DFT results

According to harmonic transition-state theory on RPBE//rev-vdW-DF2, the surface reaction BH3_ads → BH2_ads + H_ads on Mo(110) with 8.0 × 10¹⁴ cm⁻² of preadsorbed O (slab area 1.12 × 10⁻¹⁴ cm² per cell) (remark: any barrier to entering the layer is left out) has a log10 γ (reaction probability per gas-phase collision with the surface, no blocking by the layer, 300 °C) of 0.0.
According to r2SCAN+rVV10, the reaction Si2H6 → SiH2(SiH3)* + H* (opening one of the surface's Si-O bonds) on dried amorphous SiO2 surface exposing strained Si sites (free OH density 1.4 nm⁻²) (1.45 nm² of surface per supercell) (remark: one patch of a glass that a learned potential made; the slab has a lower form) has a final-state (FS) bond length of the new Si–O bond of 1.66 angstrom and a final-state (FS) bond length of the new H–Si bond of 1.45 angstrom.
At the LAK on r2SCAN geometries level, an O atom (bonded to 2 In, 1 Ga and 1 Zn; 3.92 Å from the defect) at an O vacancy (charge 0; the missing O was bonded to 2 In and 1 Ga; nearest metals Ga at 1.8 Å, In at 1.8 Å, In at 2.7 Å, Ga at 2.9 Å and Zn at 3.3 Å) in low-density a-InGaZnO4 (ρ = 5.53 g/cm³) (remark: such values missed their lab check; a learned potential made the glass) shows a ¹⁷O QCC (C_Q) of 2.09 MHz.
According to BEEF-vdW on rev-vdW-DF2 geometries, an ordered monolayer of the thiol C11H24OS (R-SH → RS* + ½ H2, R = 11-hydroxyundecyl) on adsorbate-free Ru(0001) surface (surface density 4.54 molecules per nm², 2 in each cell) (remark: not checked against measurements) has an energy change per molecule on reaction of the gas with the uncoated surface (negative if energy is released) of -2.48 eV and a bare-surface work function Φ0 of 5.23 eV.
At the RPBE level, B2 InPd (remark: not checked against measurements) shows a total Fermi surface area, summed over both spins of 33.4 Å⁻², a Fermi velocity averaged over the Fermi surface of 10.1 ×10⁵ m/s and a g(EF), electronic density of states per atom at the Fermi level of 0.427 states/(eV atom).
According to rev-vdW-DF2, a layer of atomically adsorbed Br on the (010) facet of ScSi terminated by scandium and silicon (indexed with c < a < b) (slab area 1.16 × 10⁻¹⁴ cm² per cell) (remark: not checked against measurements; the surface itself rearranges; at best metastable in rev-vdW-DF2; the program warned about an electronic state) has an E_form per adsorbate (mean, 10.3 nm⁻², Br2(g) reference) of -1.95 eV.
According to scalar-relativistic CCSD(T), an isolated neutral Sr–Xe atom pair (lowest-energy spin-unrestricted solution found) (remark: unlike r2SCAN's) has a number of spin-up minus spin-down electrons with the atoms 0.4 Å apart of 0.00, a number of spin-up minus spin-down electrons with the atoms 1.3 Å apart of 2 and a number of spin-up minus spin-down electrons with the atoms 1.5 Å apart of 0.00.
According to DFT-PBEsol, V_Y-mediated Al_Y diffusion in bixbyite Y2O3 (path: the lowest for long-range travel, charge -3) (remark: a rival form or path lies close; not checked against measurements) has a migration volume ΔVm = ∂Em/∂P of 7.8 Å³, a strain derivative of the migration barrier for biaxial strain in the (001) plane (tensile positive), minimum over orientations of -163 meV/%, a biaxial strain sensitivity of the activation energy for migration, (001) plane, tension positive, signed maximum over orientations of 60 meV/%, a (∂Em/∂ε)_min over orientations, uniaxial stress along [110], tension positive of -90 meV/% and a (∂Em/∂ε)_max over orientations, uniaxial stress along [110], tension positive of 124 meV/%.
According to DFT-PBEsol, the band of the Ge-H stretch of GeH bonded to Ge and two Si (one mode per cell) at the reacting site after the step SiH2Cl2(g) → SiHCl2* + H* (at two bonded surface atoms (bare Ge and bare Ge)) on otherwise H-passivated (110) surface of Si (computational cell 1.3 nm² in area) (remark: not checked against measurements; the product may have lower forms; rough, from few k-points) has an in-plane IR intensity per cell (x + y) of 110 km/mol.
According to TASK on r2SCAN+rVV10 geometries, 2H-MoTe2 (P63/mmc) with Re on 4.17% of the Mo sites (5.4×10²⁰ cm⁻³) (bulk layered crystal, periodic array of neutral dopants, at the undoped r2SCAN+rVV10 lattice, site symmetry mm2, no spin-orbit coupling) (remark: not checked against measurements; another form is close in energy, and other methods may prefer it; other states lie between the host-like edges) has a theoretical change in Eg with doping (host-like valence edge to host-like conduction edge) of -0.004 eV.
According to r2SCAN+rVV10, NO on p(2×1)-O/W(110), 0.5 ML O in threefold hollows (associative (non-dissociative) adsorption at 0.88 nm⁻²) has a total Bader charge summed over the adsorbate atoms, net of nuclear charge of -1.42 e, a ΔΦ of 0.28 eV and a magnitude of the net Hirshfeld spin moment on the adsorbate of 0.00 μB.
At the HSE06 (partly with r2SCAN force constants) + T-matrix and Boltzmann transport level, Mo_C in 3C-SiC (F-43m) (RTA at 300 K, 1×10²⁰ cm⁻³ defects in the +2 charge state, Mo displaced from the lattice site on relaxation, without phonon–carrier scattering) (remark: the same calculation in r2SCAN missed its lab check on dopants that give free carriers; the defect's scattering is probably a little low; may not be converged in the phonon mesh; from a small supercell, whose images affect the defect strongly) shows an upper cutoff frequency for 50% of the cumulative phonon thermal conductivity of 1.9 THz and a phonon mean free path at 50% cumulative thermal conductivity of 2700 nm.
According to detailed balance with unit sticking on optB88-vdW//rev-vdW-DF2, chd adsorbed on Si-terminated tetragonal WSi2(112) (chd: 1,3-cyclohexadiene) (remark: the same calculation in rev-vdW-DF2 missed its lab check on binding energies) has a log10 of the rate constant for desorption in s⁻¹ at 200 °C of -3.5, a log10 of the rate constant for desorption in s⁻¹ at 300 °C of 0.3 and a log10 of the rate constant for desorption in s⁻¹ at 400 °C of 2.9.
According to LAK on r2SCAN geometries, an In atom (bonded to 6 O; to 5 O without the defect; 3.04 Å from the defect) at an O vacancy holding two H (charge +2; as one H on metal and a hydroxyl; the missing O was bonded to 1 In and 2 Ga; nearest metals In at 1.8 Å, Ga at 1.8 Å, Ga at 2.7 Å, Ga at 2.9 Å and Ga at 3.5 Å) in non-crystalline In-Ga oxide of metal composition In:Ga = 3:1 (remark: such values missed their lab check, which had only other elements; a learned potential made the glass; the sign means little, as η is near 1) has a C_Q (e²qQ/h) of ¹¹⁵In of 184 MHz.
According to PBEsol ΔSCF on r2SCAN geometries, C on Al's site next to C on O's site in alpha-Al2O3 (R-3c) (charge +3, atom: C with 2 O at 1.48 to 1.51 Å, 1 C at 1.49 Å and 1 Al at 2.16 Å, part of the defect) (remark: such values missed their lab check; less sure, as charge may have moved towards the hole) has a C 1s BE shift referenced to the carbon-on-aluminum defect with charge +1 of -3.07 eV.
At the r2SCAN+rVV10//rev-vdW-DF2 level, RhCl(CO)2 adsorbed on Rh(111) precovered with 4.0 NH per nm² (1.01 nm² cell) (remark: the same calculation in rev-vdW-DF2 missed its lab check on clean surfaces; the slab's lower magnetic state isn't used) shows an E_ads (negative if bound) of -3.95 eV and a ΔE_ads relative to the clean surface (positive = weaker adsorption) of 0.18 eV.
According to r2SCAN+rVV10, the reaction O-H* + HfCp2Me2 → O-Hf(C5H5)2Me* + CH4 (HfCp2Me2 = bis(cyclopentadienyl)dimethylhafnium) at a full inhibitor layer of butanethiol (bound by BuSH + OH* → C4H9S* + H2O; 3.3 per nm²), less one molecule per cell, on amorphous HfO2 surface bearing 6.7 OH groups per nm² (1.19 nm² of surface per supercell) (remark: not checked against measurements; one patch of a glass that a learned potential made; the top may be a constrained point on the way into the layer) has a ΔETS (vs. separated reactants) of -0.39 eV and a ΔE‡ shift of the TS level by the inhibitor (inhibited − uninhibited, best site on each) of 0.05 eV.
At the TASK on r2SCAN geometries level, Sb-doped Si3Ge (P-4m2, 6.25% of Ge sites substituted, 7.5×10²⁰ cm⁻³) (neutral dopants arranged periodically in an ordered alloy, fixed undoped r2SCAN cell, without spin-orbit interaction) (remark: not checked against measurements) shows an energy of the conduction valley at 0.33 of the way from Γ to Z relative to the band edge (undoped host) of 0.254 eV and a change on doping in the energy of the conduction valley at 0.33 of the way from Γ to Z relative to the band edge of 0.073 eV.
At the PBE0-D3(BJ)/SMD//B3LYP-D4 level, the aqueous cleavage of the Si-O bond of Si(OH)3-OSn(OH)3 (a cluster model of a silicate of Sn) by HF2⁻ (3 further explicit waters, etchant at 1 mol/L, associative path) (remark: this method missed its lab check; in ωB97M-V/SMD it lies below a neighboring minimum, so is no barrier from that side; includes the metal's uptake of water; the metal may hold too few waters; forms with a further bridge, which can be much lower, were left out) shows a ΔG‡(TS2, H transfer) measured from the separated reactants at 25 °C of -10.6 kJ/mol.
At the PBE0-D3(BJ) level, gaseous AlH2(OtBu) shows a μ of 1.14 D, a HOMO eigenvalue of -7.82 eV, a theoretical energy difference between the LUMO and the HOMO of 6.83 eV, a zero-point energy (ZPE) of 365.5 kJ/mol, a standard molar entropy at 298 K of 374 J/(mol K) and a harmonic wavenumber of the strongest infrared band of 780 cm^-1.
At the DFT-r2SCAN level, BAs (F-43m) (tensile axis ∥ [100], all other σij = 0) (remark: this method missed its lab check) shows a theoretical tensile strength, taken at the first true-stress peak of 52.5 GPa and a σ_ideal/E of 0.200.
According to ωB97M-V//ωB97X-D3(BJ), the gas-phase silylation Ir(CH2CHCHCH2)Cp + SiH4 → Ir(CH2CHCHCH2)(SiH3) + CpH (remark: not checked against measurements) has a ΔH_rxn at 298 K of 204.0 kJ/mol, a reaction Gibbs free energy (T = 100 °C, p = 1 bar) of 182.5 kJ/mol, a reaction Gibbs free energy (T = 200 °C, p = 1 bar) of 176.6 kJ/mol, a reaction Gibbs free energy (T = 300 °C, p = 1 bar) of 170.6 kJ/mol and a reaction Gibbs free energy (T = 400 °C, p = 1 bar) of 164.6 kJ/mol.
According to DFT-r2SCAN, an isolated 1.78 nm thick (111) slab of Ir (Fm-3m) (8 layers of atoms, upper face decorated with ordered fluorine adatoms (7.8 nm⁻²), J ∥ [1-21], T = 300 K) (remark: not checked against measurements) has a ballistic Landauer conductance per unit width at μ − EF = -0.2 eV of 35.6 G₀/nm, a ballistic Landauer conductance per unit width at μ − EF = -0.1 eV of 35.0 G₀/nm, a ballistic Landauer conductance per unit width at μ − EF = +0.1 eV of 34.0 G₀/nm and a ballistic Landauer conductance per unit width at μ − EF = +0.2 eV of 34.8 G₀/nm.
At the LAK on r2SCAN geometries level, an In atom (neighbours O at 2.04, 2.05, 2.06 and 2.20 Å; nearest metal In at 3.05 Å; 2.26 Å from the defect) at an O vacancy (charge +1; the missing O was bonded to 4 In; nearest metals In at 2.1 Å, In at 2.3 Å, In at 2.4 Å, In at 2.4 Å and Zn at 3.3 Å) in non-crystalline In-Zn oxide of metal composition In:Zn = 1:1 (remark: a learned potential made the glass; it may ionize in a larger cell; this form is never the stable one in HSE06) shows a spin-up minus spin-down s-electron count in the atomic PAW sphere of 0.018 electrons, a l = 1 projected spin population in the atom's PAW augmentation sphere of 0.015 electrons and an atomic d spin population ρd within the PAW radius of 0.007 electrons.